{"formula": "SrTiN2", "sg": "P4/nmm", "case": "gap: G0W0, wavelength: 633, pitch: 285, height: 316", "xc": "Meep, on r2SCAN with the gap of G₀W₀@r2SCAN", "flat-lens zone efficiency at λ = 633 nm [%]": 79}
{"formula": "La2Ti2O7", "sg": "Cmc21", "xc": "Meep, on r2SCAN with the gap of HSE06", "flat-lens zone efficiency at λ = 633 nm [%]": 39.4}